Simulation summary

Q: What does PBEsol give for Mn diffusion along the Σ19 (331)[1-10] symmetric tilt grain boundary in fcc Cu (remark: the same calculation in r2SCAN missed its lab check)?
A: The migration barrier of the pair of substitutional Mn and a vacancy on Cu sites (along [1-10]) is 0.71 eV, the migration barrier of the pair of substitutional Mn and a vacancy on Cu sites (along [11-6]) is 0.95 eV, the migration barrier of the Mn interstitial or interstitialcy (along [1-10]) is 0.75 eV and the migration barrier of the Mn interstitial or interstitialcy (along [11-6]) is 1.00 eV.